Simulation summary

DD-r2SCAN predicts that Sc on Mg's site next to Sc on Mg's site in MgO (Fm-3m) (in its lowest form at each charge) (remark: the pair may not be bound; not checked against measurements) has a transition level above valence band (+2/+1) of 6.33 eV, a pressure coefficient of the transition level's height above the valence band (+2/+1) of -5 meV/GPa and a pressure coefficient of the transition level's depth below the conduction band (+2/+1) of 70 meV/GPa.
r2SCAN+rVV10 with HSE06 band edges gives Ru on Zn's site in MgZnSe2 (P-4m2) (an ordered alloy) (remark: less sure for a partly filled d or f shell; the host's gap may be too narrow) a transition level above valence band (+2/+1) of 0.59 eV, a transition level below conduction band (+2/+1) of 2.35 eV, a transition level above valence band (+1/0) of 1.09 eV, a transition level below conduction band (+1/0) of 1.85 eV, a transition level above valence band (0/-1) of 2.31 eV and a transition level below conduction band (0/-1) of 0.63 eV.
DD-r2SCAN predicts that Sc on Hf's site next to Sr on Hf's site in HfZrO4 (Pc) (an ordered alloy, in its lowest form at each charge) (remark: the pair may not be bound; not checked against measurements) has a transition level above valence band (-1/-3) of 1.91 eV, a pressure coefficient of the transition level's height above the valence band (-1/-3) of 9 meV/GPa and a pressure coefficient of the transition level's depth below the conduction band (-1/-3) of 4 meV/GPa.
r²SCAN predicts that the complex formed by a Mg dopant on an In site and a P antisite on the In site in indium phosphide (ground-state structure at each charge state q) (remark: one charge would lose its carrier to a band) has a transition level above valence band (0/-1) of 1.05 eV, a pressure coefficient of the transition level's height above the valence band (0/-1) of -5 meV/GPa and a pressure coefficient of the transition level's depth below the conduction band (0/-1) of 91 meV/GPa.
r2SCAN+rVV10 with HSE06 band edges gives a Cr dopant on a Ge site in triclinic ordered GeSe₀.₂₅S₀.₇₅ (P-1, triclinic) (ordered alloy, Wyckoff 2i, site coordination 2 S + 1 Se, d_avg = 2.48 Å) (remark: less sure for a partly filled d or f shell; this method missed its lab check) a transition level above valence band (+1/0) of 0.30 eV, a transition level below conduction band (+1/0) of 1.32 eV, a transition level above valence band (0/-1) of 1.25 eV and a transition level below conduction band (0/-1) of 0.37 eV.
HSE gives interstitial Ru in ZrSiO4 (I41/amd) (remark: a lower state may be missing; less sure for a partly filled d or f shell; a charge may not be stable; the host's gap may be too narrow; this method missed its lab check) a transition level above valence band (+2/+1) of 4.03 eV, a transition level below conduction band (+2/+1) of 2.42 eV, a transition level above valence band (+1/0) of 4.21 eV and a transition level below conduction band (+1/0) of 2.25 eV.
HSE predicts that a Pd dopant on a Ti site in rhombohedral PZT 50/50 (R3m, rhombohedral) (remark: less sure for a partly filled d or f shell; the host's gap is unsure) has a transition level above valence band (-2/-4) of 2.44 eV and a transition level below conduction band (-2/-4) of 1.48 eV.
DD-RSH-CAM gives a Pb dopant on a Mg site in cubic ordered Mg₀.₁₂₅Zn₀.₈₇₅Se (F-43m, cubic) (atomically ordered alloy) (remark: spin-orbit coupling matters here, and is left out) a transition level above valence band (+2/+1) of 1.01 eV, a transition level below conduction band (+2/+1) of 2.19 eV, a transition level above valence band (+1/0) of 1.53 eV and a transition level below conduction band (+1/0) of 1.67 eV.
DD-r2SCAN predicts that a Pt dopant on a Zn site in zinc oxide (M_tot = 1 μ_B at q = +1, M_tot = 0 μ_B at q = 0) (remark: the spin is unsure) has a transition level above valence band (+1/0) of 2.25 eV and a transition level below conduction band (+1/0) of 1.10 eV.
DD-RSH-CAM predicts that interstitial Al in 2H-MoTe2 (P63/mmc) (remark: a lower state may be missing; may be too deep; this method missed its lab check) has a transition level above valence band (0/-1) of 0.42 eV and a transition level below conduction band (0/-1) of 0.72 eV.
PBEsol on r2SCAN geometries predicts that an extra Mn atom in amorphous Si3N4 (mean over cells' lowest sites) (remark: not checked against measurements; a learned potential made the glass; the guest binds to a flaw of the glass in some cells; this method may prefer other sites) has a transition level above valence band (+2/0) of 1.19 eV.
r2SCAN with HSE06 band edges predicts that a Ru dopant on an Al site in tetragonal ordered In₀.₅Al₀.₅P (P-4m2, tetragonal) (remark: less sure for a partly filled d or f shell; a charge may not be stable) has a transition level above valence band (-1/-2) of 2.17 eV and a transition level below conduction band (-1/-2) of 0.10 eV.
HSE predicts that a Sc dopant on a Ge site in rutile germanium dioxide (remark: less sure for a partly filled d or f shell; the host's gap may be too narrow; not checked against measurements) has a transition level above valence band (0/-1) of 0.24 eV and a transition level below conduction band (0/-1) of 3.53 eV.
r2SCAN with HSE06 band edges + a hydrogenic model with r2SCAN's band mass predicts that Mg on Al's site in Ga3AlP4 (P-43m) (an ordered alloy) (remark: this method missed its lab check) has a transition level above valence band (0/-1) of 0.08 eV and a transition level below conduction band (0/-1) of 2.21 eV.
r2SCAN with HSE06 band edges predicts that the Pd interstitial in paratellurite (tellurium dioxide) (remark: a lower state may be missing; less sure for a partly filled d or f shell; the host's gap may be too narrow) has a transition level above valence band (+2/+1) of 1.92 eV, a transition level below conduction band (+2/+1) of 2.25 eV, a transition level above valence band (+1/0) of 2.17 eV and a transition level below conduction band (+1/0) of 2.00 eV.
r2SCAN+rVV10 gives Se_S in free-standing puckered monolayer GeS (remark: an unsure charge correction; such values missed their lab check) a transition level above valence band (0/-2) of 2.50 eV, a transition level below conduction band (0/-2) of -0.52 eV and a transition level relative to the vacuum level (0/-2) of -2.84 eV.